{"formula": "monoclinic Ba3Nb2O8", "sg": "C2/c", "xc": "r²SCAN", "ρ_calc [g/cc]": 5.32, "E_compound − E_competing phases [meV/atom]": 22, "E_coh [eV per atom]": 6.35}
{"formula": "cubic TiFeRhSn", "sg": "F-43m", "xc": "r²SCAN", "rigidity modulus [GPa]": 72, "elastic modulus [GPa]": 189}
{"formula": "tetragonal MnI2Cl8", "sg": "P4_2/n", "xc": "r²SCAN+U+rVV10", "ΔHf [eV per atom]": -0.6}
{"formula": "orthorhombic Ca3In2O6", "sg": "Cmcm", "case": "treated as non-magnetic", "xc": "r²SCAN", "V/N [Å³ per atom]": 13}
{"formula": "monoclinic Cs4LiInSn3", "sg": "Cc", "xc": "r²SCAN", "V/N [Å³ per atom]": 44}
{"formula": "orthorhombic barium monotelluride", "sg": "Immm", "xc": "r²SCAN+rVV10", "net spin moment [Bohr magnetons per atom]": 0.0}
{"formula": "trigonal PdSb2O6", "sg": "P-31m", "xc": "r²SCAN", "largest site-resolved magnetic moment [μ_B]": 1.37, "saturation magnetization [T]": 0.00, "energy by which FM order is favored over the best competing order [meV per magnetic atom]": -36}
{"formula": "monoclinic MnFe3O2(PO4)2", "sg": "C2", "xc": "r²SCAN+U", "rigidity modulus [GPa]": 69, "elastic modulus [GPa]": 180}
{"formula": "HgBeSe2", "sg": "I-42d", "xc": "G0W0 with the Wannier-Mott model (from r²SCAN)", "lowest zero-momentum exciton energy EX (G0W0/BSE) [eV]": 2.09}
{"formula": "AuGaSiO5", "sg": "P1", "xc": "r²SCAN", "ΔHf [eV per atom]": -1.8}
{"formula": "trigonal Li3Pd2Ga4", "sg": "P-3m1", "xc": "r²SCAN", "incompressibility [GPa]": 88}
{"formula": "orthorhombic TiSi2N4", "sg": "Pnma", "xc": "r²SCAN", "ρ_calc [g/cc]": 3.79, "E_compound − E_competing phases [meV/atom]": 160, "E_coh [eV per atom]": 6.00}